Calculated properties

[r2SCAN meta-GGA] ZnRuTiSi (F-43m, no. 216): enthalpy of formation = -0.43 eV atom⁻¹
[r2SCAN meta-GGA] Pb2P2Se6 (R-3): enthalpy of formation = -0.39 eV atom⁻¹
[r2SCAN meta-GGA] L10 IrMn: enthalpy of formation = -0.47 eV atom⁻¹
[r2SCAN meta-GGA] YCa2N2 (R-3m, no. 166): enthalpy of formation = -1.31 eV atom⁻¹
[r2SCAN meta-GGA] Ir3OsTi3HfSb4 (R3m, no. 160): enthalpy of formation = -0.81 eV atom⁻¹
[r2SCAN+D4] NbSI3 (C2, no. 5): enthalpy of formation = -0.66 eV atom⁻¹
[HSE06+D3] Ag2BaSe2 (Pnma, no. 62): enthalpy of formation = -1.07 eV atom⁻¹
[r2SCAN meta-GGA] SnPdTh (F-43m, no. 216): enthalpy of formation = -0.95 eV atom⁻¹
[r2SCAN+U] CoMg6O8 (Fm-3m, no. 225): enthalpy of formation = -2.65 eV atom⁻¹
[r2SCAN meta-GGA] RhNa6H8 (Fm-3m, no. 225): enthalpy of formation = -0.32 eV atom⁻¹
[r2SCAN+U] PrMoO3 (Pnma): enthalpy of formation = -2.88 eV atom⁻¹
[HSEsol] NbZrO3N (Pca21, no. 29): enthalpy of formation = -2.79 eV atom⁻¹
[r2SCAN meta-GGA] Li3TaTe4 (P-43m): enthalpy of formation = -0.80 eV atom⁻¹
[r2SCAN meta-GGA] Mg7Dy (I4/mmm, no. 139): enthalpy of formation = -0.04 eV atom⁻¹
[HSE06 hybrid DFT] WSrBa2O6 (I4/m, no. 87): enthalpy of formation = -2.78 eV atom⁻¹
[r2SCAN+U] (VO)2P2O7 (Pbcn): enthalpy of formation = -2.47 eV atom⁻¹
[r2SCAN meta-GGA] Sc3NiMgN4 (Cmcm, no. 63): enthalpy of formation = -1.55 eV atom⁻¹
[r2SCAN+D4] Ta5C4S2 (R-3m, no. 166): enthalpy of formation = -0.85 eV atom⁻¹
[HSE06 hybrid DFT] SnPt2CaO6 (P2/m, no. 10): enthalpy of formation = -1.42 eV atom⁻¹
[optB86b-vdW] GaZn2Pt3 (P4/mmm, no. 123): enthalpy of formation = -0.55 eV atom⁻¹
[r2SCAN+rVV10] OsTh5Te4 (P4/m, no. 83): enthalpy of formation = -0.91 eV atom⁻¹
[r2SCAN+rVV10] MnYTe4 (P4/nmm, no. 129): enthalpy of formation = -0.90 eV atom⁻¹
[r2SCAN+rVV10] BiCs2Te2I (P-3m1, no. 164): enthalpy of formation = -1.05 eV atom⁻¹
[r2SCAN meta-GGA] BiIn4Au2 (R-3m, no. 166): enthalpy of formation = -0.20 eV atom⁻¹
[r2SCAN+rVV10] TiNa2Se3 (C2/m, no. 12): enthalpy of formation = -1.36 eV atom⁻¹
[HSE06 hybrid DFT] ZnO2 (Pa-3): enthalpy of formation = -0.78 eV atom⁻¹ [measured: formation enthalpy -300 kJ/mol]
[r2SCAN meta-GGA] PtZn4 (Cmcm): enthalpy of formation = -0.34 eV atom⁻¹
[HSE06 hybrid DFT] GaLiO2 (Cm, no. 8): enthalpy of formation = -2.07 eV atom⁻¹
[r2SCAN+U] columbite-type V2MnO6: enthalpy of formation = -2.32 eV atom⁻¹ [measured: V2MnO6 (C2/m): formation enthalpy -477.9 kcal/mol, or -2.303 eV/atom (298 K, calorimetry)]
[r2SCAN+rVV10] FeOHF (R3m, no. 160): enthalpy of formation = -1.62 eV atom⁻¹
[r2SCAN meta-GGA] In12Cd12Na5 (P-6m2, no. 187): enthalpy of formation = -0.03 eV atom⁻¹
[r2SCAN meta-GGA] ThGe (Cmcm): enthalpy of formation = -0.80 eV atom⁻¹